DFT results

Crystal	Space group	System	Functional	Remark	Effective defect formation energy in the stoichiometric compound at low temperature [eV]
HfAl₃	I4/mmm	missing Hf atom, Al3Ti-type structure	r2SCAN + dilute-defect thermodynamics	not checked against measurements	2.10
Pd2Al3	P-3m1	interstitial Pd	PBEsol + dilute-defect thermodynamics	not checked against measurements	0.57